Computed values

Q: What does HSE06 give for Cs2Hg2Br2ICl3 (space group Pm) (remark: doubtful: it relaxed to a cell whose proportions differ from the given one's by over 8%)?
A: The excess enthalpy over a mechanical mixture of P21/m CsHgBrI2 and P21/m CsHgBrCl2 is 1.725 meV per atom.